Simulation summary

* K2MgSe4Si (space group I-42m): HSEsol enthalpy of formation -1.16 eV/atom
* AlCoMn2 (space group F-43m): r²SCAN enthalpy of formation -0.29 eV/atom
* CeHf3O8 (space group P-1): r²SCAN enthalpy of formation -3.72 eV/atom
* CO2Sc3 (space group C2/m): r²SCAN enthalpy of formation -2.56 eV/atom
* silver metagermanate (Ag2GeO3) (space group P212121): r2SCAN+rVV10 enthalpy of formation -1.00 eV/atom
* B2BaCuO5 (space group C2): r2SCAN+U+rVV10 enthalpy of formation -2.47 eV/atom
* LiBaN (space group Pnma): r²SCAN enthalpy of formation -0.52 eV/atom
* GeSi7 (space group P-43m): r²SCAN enthalpy of formation 0.00 eV/atom
* CaGa3Ru2 (space group Cmcm): r²SCAN enthalpy of formation -0.43 eV/atom
* iron disilicide (FeSi2) (space group Cmce): r²SCAN enthalpy of formation -0.28 eV/atom; vs lab value: formation enthalpy -19.4 kcal/mol, or -0.28 eV/atom (β-lebeauite, 298 K)
* MoTc2V8 (space group C2/m): r²SCAN enthalpy of formation -0.25 eV/atom
* DyNiZn (space group P-62m): r²SCAN enthalpy of formation -0.46 eV/atom